Simulation summary

compound  space group  case  experiment  functional  remark  result
B2 FeCo  Pm-3m  (211) surface  -  r²SCAN  -  surface energy 2.92 J/m2
Y3CuO6  P-1  -  -  r2SCAN+U+rVV10  -  energy of formation -3.13 eV/atom
Ni48Ag13Ge18  P-3  -  -  r²SCAN  the magnetic order is undecided  largest atomic moment 0.07 μB; magnetisation 0.02 T; size of the spin polarisation at Fermi level 27 %; lead of parallel spins over the best other order 0.0 meV per magnetic atom
Na2B5C2N3  C2  -  -  HSE06  -  calculated least direct gap 2.51 eV
ordered Ge0.75Si0.25O2  I-42m  -  -  r²SCAN  -  density 4.50 g/cm³; energy above competing phases 211 meV/atom; cohesive energy 5.16 eV/atom
ordered NaMg0.75Cd0.25H3  P2_1/c  -  -  r²SCAN  -  energy of formation -0.22 eV/atom
Al2VO4  Imma  -  -  r²SCAN  -  volume 9.8 Å³/atom
Na14Tl  P4_2/mnm  (211) surface plane  -  r²SCAN  -  work function 2.52 eV
Na3TlF6  P2_1/c  -  -  r2SCAN+rVV10  -  energy of formation -2.64 eV/atom
Mg3Co2Ga7  C2/c  (100) surface plane, NM calculation  -  r²SCAN  -  work function 4.03 eV
AuInS2  R-3m  -  -  r²SCAN  -  shear modulus 16 GPa; Young's modulus 44 GPa
TiVB2C  R-3m  -  -  LDA  -  density 5.29 g/cm³; energy above competing phases 37 meV/atom; states at Fermi level 0.29 per eV per atom
Ti2TaO6  P4_2/mnm  -  -  r²SCAN  -  density 6.26 g/cm³; energy above competing phases -5 meV/atom; cohesive energy 7.03 eV/atom; states at Fermi level 0.17 per eV per atom
Pt3Zn7  Imm2  -  -  r²SCAN  -  density 9.89 g/cm³; energy above competing phases 89 meV/atom; cohesive energy 3.13 eV/atom; states at Fermi level 0.14 per eV per atom
Be3Al2Si6O18 beryl  -  -  density = 2.64 g/cm³ (beryl, synthetic)  r²SCAN  -  density 2.63 g/cm³; energy above competing phases -5 meV/atom; cohesive energy 6.44 eV/atom
Cu2HgO4  P-1  -  -  r²SCAN  -  bulk modulus 57 GPa
Sc10MgZr5Ru10Ag9  I4  -  -  r²SCAN  -  net moment 0.00 μB/atom
Ti20SnGeS36  P3m1  -  -  r²SCAN  -  share of the equilibrium shape on its main form of face 73 %; flatness of the equilibrium shape 6.13; elongation of the equilibrium shape 1; formation energy of a 5 nm particle -1.437 eV per atom
Ce4AlSi3O16  P-4m2  -  -  r²SCAN  -  bulk modulus 162 GPa
boron nitride  F-43m  -  band gap = 6.4 eV (zincblende, 300 K)  GW (G₀W₀@r2SCAN)  -  calculated band gap 6.60 eV
ordered Hf2.25Ti0.75Os2Pd2  C2/m  (001) surface plane  -  r²SCAN  -  work function 4.80 eV
TiTa3S6  P6_3/mcm  -  -  r2SCAN+rVV10  -  volume 17.8 Å³/atom
CaAlCrO4  P2_1/m  (010) surface plane  -  r²SCAN  -  ionization energy 3.92 eV
SnNb2SeS4  P2_1/c  -  -  r2SCAN+rVV10  -  bulk modulus 43 GPa
Zr3BN  Cmcm  -  -  r²SCAN  -  volume 15.0 Å³/atom
Sc2Zr5O13  R3  -  -  r²SCAN  -  net moment 0.00 μB/atom
Mn3PdO8·4H2O  P-1  -  -  r2SCAN+rVV10  -  net moment 0.00 μB/atom
Ga(OH)2Cl  C2/c  -  -  r²SCAN  -  shear modulus 5 GPa; Young's modulus 14 GPa
Rb3B4C32  P2/m  NM calculation  -  r²SCAN  -  density 1.99 g/cm³; cohesive energy 7.02 eV/atom; states at Fermi level 0.073 per eV per atom
AcWO4  Cmcm  -  -  r²SCAN  -  energy of formation -2.97 eV/atom
ZrPt5Al  Cmmm  (171) surface plane  -  r²SCAN  -  surface energy 1.80 J/m2
ScHfN2  R-3m  -  -  PBEsol  -  volume 11.2 Å³/atom